At the HISS level, boron at the carbon position (B_C) in 3C-SiC (F-43m, #216) (net spin 2 μB at charge +1 and 1 μB at charge 0) (remark: such barriers missed their lab check, and real ones can be far lower) shows a Marcus electron-capture barrier, q = +1 of 2.15 eV, a classical thermal barrier for hole capture from the 1D configuration-coordinate model, starting charge state 0 of 0.00 eV and a hole capture barrier from Marcus theory (initial charge state 0) of 0.01 eV.
According to G0W0@ωB97X-D3(BJ)//ωB97X-D3(BJ), gaseous MoOS (name: oxosulfidomolybdenum) (remark: not checked against measurements) has an ionization energy of occupied level 1, counted from the highest, degenerate levels grouped of 8.4 eV, an ionization energy of occupied level 2, counted from the highest, degenerate levels grouped of 8.9 eV, an ionization energy of occupied level 3, counted from the highest, degenerate levels grouped of 9.6 eV, an ionization energy of occupied level 4, counted from the highest, degenerate levels grouped of 9.9 eV, an ionization energy of occupied level 5, counted from the highest, degenerate levels grouped of 10.7 eV and an ionization energy of occupied level 6, counted from the highest, degenerate levels grouped of 10.8 eV.
According to ωB97M-V//r²SCAN+rVV10, the reaction O-H* + Ti(NMe2)4 → O-Ti(NMe2)3* + HNMe2 (first ligand exchange) on OH- and H-covered AlN(10-10), each outermost Al bearing one OH and each outermost N one H (0.93 nm² cell) (remark: not checked against measurements; other bonds change too) has an overall reaction energy, from separated reactants to separated products of -1.49 eV, an energy of the adsorbed products relative to the separated reactants, before desorption of -1.46 eV and a product desorption energy of -0.03 eV.
According to PBEsol on HSE06+D3(BJ) geometries, an O dangling bond (backed by three Hf) (charge 0; spin moment 1 μB; 2.0 Å into the amorphous HfO2 from the interface; nearest its centre are O at 0.0 Å, Hf at 2.1 Å and Hf at 2.2 Å) in a stack of amorphous HfO2 on monolayer MoS2 (remark: atoms' shifts narrowly missed their lab check; one small model of the interface; the carrier is trapped on other atoms nearby) has a defect-induced Hf 4f BE shift in the initial-state approximation (one atom, 3.7 Å from the defect center) of -0.02 eV, a defect-induced O 1s BE shift in the initial-state approximation (one atom, 3.7 Å from the defect center) of -0.07 eV, an initial-state O 1s core-electron binding energy shift (ΔCEBE) induced by the defect on one atom lying 3.8 Å from its centre, the lower in value of 2 classes at that radius of -0.11 eV and an initial-state ΔBE(O 1s) due to the defect (single atom, higher ΔBE of 2 site types 3.8 Å from defect center) of 0.38 eV.
According to DFT (r2SCAN), a Si vacancy near the interface of Al2O3 on 4H-SiC(0001) (4.0 Å into the 4H-SiC from interface 2, the C face, (000-1), of 4H-SiC against Al2O3, at a site bonded to 4 C) (remark: one site in one model; the defect moves or rebonds away from this site; includes a wider rearrangement of the stack; involves a charge that breaks a bond of the interface's own; a broken-symmetry spin state; the same calculation in HSE06 missed its lab check) has a U_eff = E(q+1) + E(q−1) − 2E(q) at q = 0 of 0.51 eV.
According to r²SCAN on HSE06 geometries, a copper–calcium defect pair (Cu_i–Ca_Al) in sapphire (Al2O3) (charge +2, spin 1, about C1 symmetry) has an integrated spin density summed over all Al sites of -0.01 electrons, an integrated spin density summed over all Ca sites of 0.00 electrons, an integrated spin density summed over all Cu sites of 0.95 electrons and an integrated spin density summed over all O sites of 1.06 electrons.
At the transition-state theory on PBEsol with r²SCAN+rVV10's prefactor level, a Zr adatom on W(100) (remark: the same calculation in r2SCAN+rVV10 missed its lab check on barriers) shows a single-path hopping rate in the most favorable direction at 25 °C of 1.4e-08 s⁻¹, a single-path hopping rate in the most favorable direction at 100 °C of 0.00017 s⁻¹, a single-path hopping rate in the most favorable direction at 250 °C of 8.1 s⁻¹ and a single-path hopping rate in the most favorable direction at 400 °C of 3100 s⁻¹.
At the ωB97M-V/SMD//B3LYP-D4 with no outer waters level, the aqueous conversion of [Hf(C5HF6O2)(OH)3(H2O)] (distorted octahedral, singlet, ligand bound by 2 carbonyl O) to [Hf(C5HF6O2)(OH)3(H2O)2] (capped octahedral, singlet, ligand bound by 2 carbonyl O) (balanced by liquid water; ligand, in any protonation state: hexafluoroacetylacetonate) (remark: not checked against measurements) shows a standard ΔG at 25 °C of 15.6 kJ/mol.
According to hybrid DFT (HSE06), manganese at the zirconium position (Mn_Zr) in baddeleyite (ZrO2) (charge +1, spin 2, about C1 symmetry, nucleus: Zr with 7 O at 2.04 to 2.28 Å, 3.14 Å from the atom with the most spin) (remark: hardly checked against measurements for such a metal; the isotropic part lacks core polarization) has an axial hyperfine parameter b of ⁹¹Zr (defined by A∥ = a + 2b) of -0.50 MHz.
At the ωB97X-D3(BJ) level, the reactant complex of the gas-phase protolysis Ga(CH3)F2 + HF → GaF3 + CH4 (singlet) shows a Ga-C bond length (bond that breaks during the reaction) of 1.93 angstrom, a Mayer bond order (MBO) of the Ga–C bond cleaved during the reaction of 1.11, a H-F bond length (bond that breaks during the reaction) of 0.97 angstrom, a Mayer bond order (MBO) of the H–F bond cleaved during the reaction of 0.84, a gallium–fluorine distance for the bond that the reaction forms of 2.21 angstrom and a Mayer bond index of the Ga-F bond that the reaction creates of 0.27.
According to DFT (r2SCAN), a Zn atom (bonded to 5 O at 1.92 to 2.40 Å) in amorphous InGaZnO_x (In/Ga/Zn molar ratio 2/1/3) (defect-free, quenched sample 6) (remark: such values missed their lab check; a learned potential made the glass; the sign means little, as η is near 1) has a ⁶⁷Zn NMR quadrupolar coupling parameter C_Q of -21.5 MHz and an asymmetry parameter of the nuclear quadrupole interaction of 0.90.
At the HISS level, osmium at the gallium position (Os_Ga) in β-Ga2O3 (C2/m, #12) (on the Ga site with 6 O neighbours at a mean 2.00 Å, net spin 3 μB at charge +2 and 2 μB at charge +1) (remark: the host also self-traps holes; such values missed their lab check) shows a FWHM at 0 K of the luminescence from hole capture by a centre of charge +1 of 0.54 eV.
According to DFT (r2SCAN), CuI (copper iodide) (F-43m, #216) (in tension along [111], other stresses relaxed) (remark: this method missed its lab check; the functionals may not fail in the same way) has an ideal tensile strength (first maximum of the true stress) of 6.95 GPa and an ideal strength to Young's modulus ratio of 0.117.
According to r²SCAN+rVV10, the etch step (*GeH)(*Si)2SiH + H2O2(g) → (*GeH)(*Si)SiH(OH) + *Si(OH) (H2O2 breaking the Si-Si back bond) on H-covered Si0.5Ge0.5(100) surface (2×1, 1 H on each dimer atom) (at the Si that starts bonded to H at 1.49, Si at 2.35, Si at 2.36 and Ge at 2.46 Å, whose 2.36 Å bond breaks, 1.22 nm² cell) (remark: its k-points omit Γ, so the gap may be too wide; one random arrangement of the alloy) has a highest occupied level of the slab relative to the vacuum level before reaction of -5.06 eV, an E_LUMO (slab, before reaction, vs. vacuum) of -3.38 eV, an E_HOMO of the reacted slab (E_vac = 0, any gas product removed) of -4.79 eV and a slab LUMO energy vs. vacuum after reaction, with any gas-phase product removed of -3.04 eV.
According to DFT (PBEsol), Ir randomly substituted for Mo in Mo (Im-3m, #229) (3.0 per 100 lattice sites) has a typical nearest-neighbor distance d(Ir–Ir) of 5.27 angstrom, a typical shortest Ir–Mo distance for each Ir atom of 2.72 angstrom and a typical nearest-neighbor distance d(Mo–Mo) of 2.68 angstrom.
According to DFT (r2SCAN), an ordered alloy with C on 1 of 8 In sites in InP (F-43m) (neutral In7CP8 cell of symmetry R3m, in tension along [111], other stresses relaxed) (remark: the cell distorts with no load, and only one orientation of that was followed) has a magnetic moment per 16-atom cell at 12.5% tensile strain of 0.85 Bohr magnetons, a magnetic moment per 16-atom cell at 15% tensile strain of 0.83 Bohr magnetons, a magnetic moment per 16-atom cell at 16.7% tensile strain of 0.75 Bohr magnetons, a magnetic moment per 16-atom cell at 17.5% tensile strain of 0.65 Bohr magnetons and a magnetic moment per 16-atom cell at 18.1% tensile strain of 0.62 Bohr magnetons.
According to LAK on r²SCAN geometries, Pb-substituted 4H-SiC (P63mc, dopant concentration 7.6×10²⁰ cm⁻³, 1.56% of C positions) (periodic array of neutral dopants, site beside 4 Si (hexagonal), at the undoped r2SCAN lattice, site symmetry 3m, no spin-orbit coupling) (remark: not checked against measurements; another form is close in energy, and other methods may prefer it) has a v_doped/v_undoped (conduction band velocity, supercell folding corrected, at the filling level for one electron per dopant) of 0.95, an unfolded CB spectral weight at EF assuming 1 e⁻ per dopant of 92 %, a Pb character of the conduction band at the Fermi level corresponding to one electron per dopant of 3.0 % and a site-projected conduction-band weight (replaced atom, before doping, at the level reached with one electron per dopant) of 0.3 %.
According to DFT (r2SCAN), a carbon–zinc defect pair (C_i–Zn_Si) in Si (net spin 0 μB at charge 0 and 1 μB at charge -1, in a metastable form at charge -1) (remark: it has rearranged away from the named sites; the same atoms are lower as another defect; one charge would lose its carrier to a band; other motions may carry the capture; such barriers missed their lab check, and real ones can be far lower) has a hole capture barrier from Marcus theory (initial charge state -1) of 2.02 eV.
At the DFT (r2SCAN) level, an interstitial palladium atom (Pd_i) in HfSiO4 (I4_1/amd, #141) (remark: the spin is unsure; a lower state may be missing) shows a Pd local moment for q = +3 (PAW sphere) of 0.57 Bohr magnetons and a Pd local moment for q = +1 (PAW sphere) of 0.69 Bohr magnetons.
According to r²SCAN ΔSCF on HSE06 geometries, an N atom (bonded to 3 Si at 1.67 to 1.79 Å; 3.3 Å from the defect's centre; 4.1 Å into the amorphous Si3N4 from the interface) at a Si dangling bond (backed by three N) with B in place of the Si (charge 0; 6.6 Å into the amorphous Si3N4 from the interface) in a stack of SiO2-covered Si3N4 (remark: atoms' shifts narrowly missed their lab check; one small model of the interface) has a N 1s chemical shift from the average binding energy in the bulk-like region of the amorphous Si3N4 in the absence of the defect of -0.16 eV.
At the DFT (r2SCAN) level, an O atom (bonded to 1 Ga and 2 Zn; 2.93 Å from the defect) at an O vacancy holding one H (charge -1; as H on metal; the missing O was bonded to 2 Ga and 1 Zn; nearest metals Zn at 1.7 Å, Ga at 1.9 Å, Zn at 2.5 Å, Zn at 3.0 Å and Ga at 3.1 Å) in amorphous gallium zinc oxide with an atomic Ga:Zn ratio of 1:1 (remark: such values missed their lab check; a learned potential made the glass; metals trap two of the electrons; includes a lasting rearrangement of the glass; the sign means little, as η is near 1) shows a ¹⁷O C_Q of 4.34 MHz and an asymmetry parameter of the nuclear quadrupole interaction of 0.94.
According to r²SCAN+rVV10, the reaction HCl(g) → HCl(surface, split or whole) on rearranged amorphous SiO2 with free OH groups after adsorption of 0.7 HCl/nm² (1.45 nm² cell) (remark: not checked against measurements; a rebuilt layer, which a real surface needn't reach; its edge-sharing tetrahedra may be unusually reactive; one patch of a glass that a learned potential made) has an average ΔE of reaction over the coverage range from zero to the present coverage of -2.08 eV.
At the transition-state theory on r²SCAN+rVV10 level, the etch step (*Ge)SiH2F + HF(g) + H2O(g) → *GeH + H2O(g) + SiH2F2(g) (HF breaking the last Si-Ge back bond, with H2O as the proton's relay) on Ge(111) with a single hydrogen atom chemisorbed on each first-layer germanium atom (1.25 nm² cell) (remark: this method missed its lab check on barriers) shows a decadic logarithm of the barrier-crossing rate constant in s⁻¹ from the adsorbed state at 25 °C of -1.1, a decadic logarithm of the barrier-crossing rate constant in s⁻¹ from the adsorbed state at 250 °C of 3.6 and a decadic logarithm of the barrier-crossing rate constant in s⁻¹ from the adsorbed state at 600 °C of 6.0.
At the r²SCAN molecular dynamics level, one impact of a neutral 50 eV Ar atom on bare TiN(100) slab (incident along the normal, aimed at a point 0.1 Å from the middle of the widest gap between the top atoms, on a line that passes 1.40 Å from N at the top and 1.58 Å from N at the top, slab at 0 K, depths below the host's highest atom, negative above it) (remark: one trajectory, not a mean) shows a slab KE at t = 29.7 fs of 15.73 eV, a slab KE at t = 94.5 fs of 10.99 eV, a slab KE at t = 137.8 fs of 16.20 eV, a slab KE at t = 159.8 fs of 19.41 eV, a slab KE at t = 190.6 fs of 18.99 eV and a slab KE at t = 232.2 fs of 15.15 eV.